First-principles data

Formula	Symmetry	System	Method	Remark	Result
MoH(EtCp) adsorbed on Mo(110)	-	-	r²SCAN+rVV10//rev-vdW-DF2	the same calculation in rev-vdW-DF2 missed its lab check	formation energy (against Mo(s), CH4(g) and H2(g)) 5.50 eV
a-Si3N4 with an areal density of 4.3 per nm² for NH2 and 4.3 per nm² for NH	-	reaction [CO2]H* + RuO4 → [CO2]ORuO2(OH)* at a full inhibitor layer of HCOOH (bound by HCOOH + NH2* → CHO2* + NH3; 4.3 per nm²), 1.16 nm² cell, gas at 10 Pa	transition-state theory on r²SCAN+rVV10	not checked against measurements; its edge-sharing tetrahedra may be unusually reactive; one patch of a glass that a learned potential made; the slab has a lower form; with estimated vibrations	Arrhenius activation energy of the reaction from the adsorbed state (250 °C) 0.58 eV; log10 of the prefactor of the reaction from the adsorbed state in s⁻¹ (250 °C) 11.1; log10 of the rate constant of the reaction from the adsorbed state in s⁻¹ (250 °C) 5.5; log10 of the reverse rate constant in s⁻¹ (250 °C) -10.5; log10 of the reaction probability per collision (250 °C) -5.8
indium zinc oxide (amorphous, 1 In per 2 Zn)	-	Zn atom (bonded to 4 O; to 5 O without the defect; 3.51 Å from the defect) at an O vacancy holding one H (charge +1; as H on metal; the missing O was bonded to 2 In and 2 Zn; nearest metals Zn at 1.9 Å, In at 2.1 Å, In at 2.3 Å, Zn at 2.9 Å and Zn at 3.5 Å)	HSE06 on r²SCAN geometries	such values missed their lab check; a learned potential made the glass	quadrupole coupling C_Q of ⁶⁷Zn -18.0 MHz
nickel monoaluminide	Pm-3m	freestanding 1.82 nm (110) film, 9 atomic layers, with 8.6 F atoms/nm² adsorbed in an ordered layer on the top face, 300 K, current along [001]	r2SCAN	not checked against measurements	ballistic conductance per width 20.4 G₀/nm; ballistic conductance per cross-sectional area 0.866 ×10¹⁵ S/m²; ratio to the bulk's ballistic conductance per area 0.877; ratio to the bulk's conductivity (at the same constant relaxation time) 0.659; ratio to the clean film's ballistic conductance (along the same crystal direction) 0.888